Calculations on polar orthorhombic (Pca21) Hf0.5Zr0.5O2 with Ti on 6.25% of the cation sites ((111) film at 0% biaxial strain, one quasi-random Hf15Zr15Ti2O64 cell) with r2SCAN+rVV10 yield an average dynamical charge of Ti, Born (transverse) of 5.24 e, an average dynamical charge of Hf, Born (transverse) of 5.27 e, an average dynamical charge of Zr, Born (transverse) of 5.35 e and an average dynamical charge of O, Born (transverse) of -2.65 e.
With r2SCAN+rVV10, we obtain for ZrO2:Ti (Pca2₁, Ti on 12.5% of cation sites) ((001) film at 0% biaxial strain, one quasi-random Zr28Ti4O64 cell) an average dynamical charge of Ti, Born (transverse) of 5.36 e, an average dynamical charge of Zr, Born (transverse) of 5.42 e and an average dynamical charge of O, Born (transverse) of -2.71 e.
With r2SCAN+rVV10, we obtain for Ti-doped monoclinic HfO2 (P21/c) with 9.38% of cation sites substituted (stress-free, one quasi-random Hf29Ti3O64 cell) an average dynamical charge of Ti, Born (transverse) of 5.07 e, an average dynamical charge of Hf, Born (transverse) of 5.18 e and an average dynamical charge of O, Born (transverse) of -2.58 e.
With r2SCAN+rVV10, we obtain for monoclinic (P21/c) HfO2 with Ti on 12.5% of the cation sites (clamped to the polar phase's (001) plane at -2% biaxial strain, in its own lowest orientation, one quasi-random Hf28Ti4O64 cell) an average dynamical charge of Ti, Born (transverse) of 5.15 e, an average dynamical charge of Hf, Born (transverse) of 5.20 e and an average dynamical charge of O, Born (transverse) of -2.60 e.
With r2SCAN+rVV10, we obtain for HfO2:Ti (Pca2₁, Ti on 3.12% of cation sites) (stress-free, one quasi-random Hf31TiO64 cell) an average dynamical charge of Ti, Born (transverse) of 5.16 e, an average dynamical charge of Hf, Born (transverse) of 5.22 e and an average dynamical charge of O, Born (transverse) of -2.61 e.
With r2SCAN+rVV10, we obtain for polar orthorhombic (Pca21) ZrO2 with Ti on 6.25% of the cation sites ((111) film at 0% biaxial strain, one quasi-random Zr30Ti2O64 cell) an average dynamical charge of Ti, Born (transverse) of 5.30 e, an average dynamical charge of Zr, Born (transverse) of 5.40 e and an average dynamical charge of O, Born (transverse) of -2.69 e.